monoclinic ZrO₂ [P2₁/c, no. 14], complex formed by hafnium at the zirconium position and an oxygen self-interstitial, charge +1, spin 1/2, about C1 symmetry, nucleus: Zr with 8 O at 2.07 to 2.58 Å, 2.58 Å from the atom with the most spin
functional: HSE06 hybrid DFT
remark: this charge is never the stable one; the isotropic part lacks core polarization
axial ⁹¹Zr hyperfine coupling b (A∥ = a + 2b): 0.10 MHz